compound & space group & method & modulus of elasticity in shear [GPa] & Young's modulus E [GPa] & expt. \\
\hline
zinc-blende AlAs & F-43m & r2SCAN+rVV10 & 45 & 112 & shear modulus = 42.4 GPa, Young's modulus = 116 GPa \\
La$_{2}$Ni$_{16}$Ga & R3m & DFT-r2SCAN & 70 & 181 & - \\
ordered Bi$_{2}$Se$_{1.5}$S$_{1.5}$ & R3m & r2SCAN+D4 & 20 & 49 & - \\
CdO₆Sr₂W & P2₁/c, No. 14 & DFT-r2SCAN & 55 & 146 & - \\
Ti$_{6}$C$_{5}$ & C2/m & DFT-r2SCAN & 173 & 409 & - \\
YCu$_{6}$Ge$_{2}$ & P4/mmm & DFT-r2SCAN & 49 & 131 & - \\
Sb$_{10}$Se$_{3}$ & R-3m & r2SCAN+rVV10 & 24 & 60 & - \\
W2Mn3Si & P63/mmc & DFT-r2SCAN & 158 & 391 & - \\